Calculations on adsorbed BO on Si-terminated Mo₃Si(110) with r2SCAN+rVV10//rev-vdW-DF2 (remark: the same calculation in rev-vdW-DF2 missed its lab check) yield an energy of formation from BH₃(g), H₂O(g) and H₂(g) of -1.86 eV.

Calculations on the ZnCl/Mo(110) adsorption system with rev-vdW-DF2 (remark: this method missed its lab check; some starts fell apart, so it may be short-lived) yield a ΔEf (vs. Zn(s), HCl(g), H₂(g)) of -1.89 eV.